Simulation summary

M08-HX predicts that In3GaP3Sb [Amm2, orthorhombic] has a theoretical electronic band gap of 2.94 eV.
HSE06@PBE gives Zn3SSeTe [Imm2, orthorhombic] (+3% uniaxial strain along [010]) a theoretical electronic band gap of 1.89 eV.
DFT-r2SCAN gives LiAgCrO4 [I-4] (+3.6% uniaxial strain along [001]) a theoretical electronic band gap of 1.73 eV.
DFT-HSE06 gives ZrMn4In [F-43m, cubic] (spins parallel) a theoretical electronic band gap of 0.00 eV.
DFT-PBEsol gives RbLi3Ga4H4 [Pm, monoclinic] a theoretical electronic band gap of 0.16 eV.
DFT-r2SCAN gives Mn2Co3Sn [Cmmm, orthorhombic] a theoretical electronic band gap of 0.00 eV.
evGW@r2SCAN gives AlGa3S4Br4 [Cm] (on the lattice of AlGa3S4I4) a theoretical electronic band gap of 5.33 eV.
DD-RSH-CAM predicts that B8P6SbAs [Amm2, orthorhombic] (-2.4% uniaxial strain along [001]) has a theoretical electronic band gap of 1.43 eV.
HLE17 gives BeGa2Te4 [I-4, tetragonal] (+2% biaxial strain in the (001) plane, other dimensions held) a theoretical electronic band gap of 1.42 eV.
Measurements on unstrained CdSe (sphalerite, F-43m) find a band gap of 1.7 eV (300 K, direct). GW (G₀W₀@HSE06) predicts that zinc-blende CdSe [F-43m] (+0.8% biaxial strain in the (110) plane) has a theoretical electronic band gap of 1.77 eV.
DFT-HSE06 gives Hf4CoGa [P4/mcc] a theoretical electronic band gap of 0.00 eV.
B3PW91 gives TlSbSeTe [R3m] a theoretical electronic band gap of 0.76 eV.
OFR2 predicts that MoCr3Al2C2 [P3m1] has a theoretical electronic band gap of 0.00 eV.
In the lab, unstrained ScCuO2 (phase not stated) shows an optical gap of 3.3 eV. DD-r2SCANH gives 2H-ScCuO2 [P63/mmc] (+1.2% shear strain between [1-100] and [11-20]) a theoretical electronic band gap of 3.97 eV.
DFT-HSE06 predicts that Pt5Li [P4/mmm, tetragonal] has a theoretical electronic band gap of 0.00 eV.
HSE12s predicts that Ag2CdSnSSe3 [Cm, monoclinic] has a theoretical electronic band gap of 0.94 eV.